DFT results

Within DFT-PBEsol, Co4PtNi3 (space group R3m) is found to have a formation energy of 0.05 eV per atom.

Within DFT (r2SCAN), the neutral H_i defect in TaNbMoAl9 (space group Fmm2) (36-atom cell) is found to have a greatest distance moved by any host atom of 0.161 Å.

The neutral C_i defect in Zr3Ir2RhAl3 (space group P31m) (27-atom cell, from the pure elements) was studied in DFT-PBEsol, where its defect formation enthalpy ΔH_f equals 0.96 eV.

Within r²SCAN+SOC, a (11-20)-oriented ordered PdIn0.5Ga0.5 surface (space group P63/mmc) (8.3 Å film) is found to have a N(E) within ~0.2 eV of E_F of 0.401 states/eV per atom.

Pd2In3Pb (space group Fmm2) was studied in MACE-MPA-0 (machine-learned potential), where its bulk elastic modulus equals 65 GPa.

Within hybrid DFT (HSE06), Mg6STe5 (space group C2/m) is found to have a formation energy of -1.03 eV per atom.

Within DFT (LDA), a (100)-oriented slab of CaZn2Al2 (about 8 Å thick) (remark: doubtful) is found to have a N(E) within ~0.2 eV of E_F of 0.457 states/eV per atom.

Within hybrid DFT (HSE06), a (110)-oriented K2YO6I surface (space group Fm-3m) (5.8 Å film) is found to have an average nearest-neighbour interatomic distance of 2.032 Å, a slab thickness between the outermost nuclei of 5.570 Å and a minimum interatomic distance of 1.792 Å.

Within r²SCAN+D3(BJ), the Sb_Mo defect (site 1 of 2) in TaWMo2Se8 (space group Cm) (1 in 4) is found to have a lattice constant a of 26.18 Å, a cell length b of 3.429 Å, a lattice parameter c of 5.954 Å, an average bond length at the dopant site (6 nearest neighbors) of 2.684 Å and an atomic volume change ΔΩ/Ω_0 of 4.147 %.

Within DFT (r2SCAN), YHfTiRh3 (space group I4/mmm) is found to have a ρ of 9.924 g/cm^3, an average nearest-neighbour interatomic distance of 2.737 Å, a lattice constant a of 4.475 Å, a lattice parameter c of 20.86 Å, a mean Hf–neighbor distance (8 nearest neighbors) of 2.716 Å and a mean Ti–neighbor distance (8 nearest neighbors) of 2.718 Å.

N substituting for S (site 2 of 3) in Zr2TiS6 (space group P-3m1) (1 in 24) was studied in r²SCAN+D3(BJ) (remark: doubtful), where its energy of substitution equals 1.89 eV.

Within DFT (r2SCAN), a (100)-oriented MnAg3S4 surface (space group I-42m) (5.6 Å film) is found to have a magnetic moment of 0.25 μ_B/atom.